DFT results

- trigonal C2 Sn2 Ta3 Ti1 in P3m1, neutral N interstitial (Nᵢ), simulation box of 32 atoms: HSE density of states within about 0.4 eV of the Fermi energy 0.372 states/eV per atom
- hexagonal C2 Sn1 Zr3 in P6₃/mmc, substitutional Sc impurity at the Zr site (Sc_Zr) (3-fold site), site fraction 1/18: optB88-vdW density of states within about 0.4 eV of the Fermi energy 0.255 states/eV per atom
- tetragonal Ba1 In3 Pt1 in P4/nmm, neutral Pt vacancy (V_Pt), simulation box of 30 atoms: GGA-PBEsol density of states within about 0.4 eV of the Fermi energy 0.509 states/eV per atom
- tetragonal B2 Rh5 Sc2 Ti1 in P4/mbm, substitutional P impurity at the B site (P_B), site fraction 1/8: r²SCAN density of states within about 0.4 eV of the Fermi energy 0.296 states/eV per atom
- B2 CoFe in Pm3̄m, substitutional In impurity at the Co site (In_Co), site fraction 1/16: BEEF-vdW density of states within about 0.4 eV of the Fermi energy 0.877 states/eV per atom, spin polarisation near the Fermi level -65.02 %, total magnetic moment per cell 69.86 μ_B, maximum local spin moment 2.783 μ_B
- trigonal C2 Ge1 Si5 in P3m1: LAK density of states within about 0.4 eV of the Fermi energy 0.144 states/eV per atom
- rhombohedral Co1 Mn3 Si2 V2 in R3m: DFT-LDA density of states within about 0.4 eV of the Fermi energy 0.573 states/eV per atom
- MnFe7Pt3Ni3 in P4mm, Zn substituting for Fe (site 6 of 7), 14.3% Zn: optPBE-vdW density of states within about 0.4 eV of the Fermi energy 0.911 states/eV per atom, spin polarisation near the Fermi level -37.45 %, total magnetic moment per cell 22.33 μ_B, maximum local spin moment 3.049 μ_B
- orthorhombic Se8 Ta1 V2 W1 in Imm2: rVV10 density of states within about 0.4 eV of the Fermi energy 0.474 states/eV per atom, spin polarisation near the Fermi level -16.11 %, maximum local spin moment 0.958 μ_B
- monoclinic N5 O2 Zr5 in C2/m, neutral N self-interstitial (Nᵢ), simulation box of 36 atoms: r²SCAN density of states within about 0.4 eV of the Fermi energy 0.089 states/eV per atom
- tetragonal Co1 Ni4 Rh1 Si6 in I4/mmm: HSE density of states within about 0.4 eV of the Fermi energy 0.313 states/eV per atom
- NbRh in Pmma, In substituting for Nb (site 1 of 2), 1 in 12: r2SCAN+rVV10 density of states within about 0.4 eV of the Fermi energy 0.823 states/eV per atom
- tetragonal Au1 Cu2 Pt9 in P4/mmm, substitutional Zn impurity at the Au site (Zn_Au), site fraction 1/4: optPBE-vdW density of states within about 0.4 eV of the Fermi energy 0.918 states/eV per atom
- Ta8CaPd7 in Amm2, far pair: HSE (remark: doubtful: the average over energy may be far from the value at the Fermi level itself, and can even change the other way) density of states within about 0.4 eV of the Fermi energy 0.566 states/eV per atom
- cubic Al1 Ir1 V6 in Pm3̄: HSE density of states within about 0.4 eV of the Fermi energy 0.625 states/eV per atom
- tetragonal Ga1 Ni1 Y2 in P4/mmm: DFT-LDA density of states within about 0.4 eV of the Fermi energy 0.660 states/eV per atom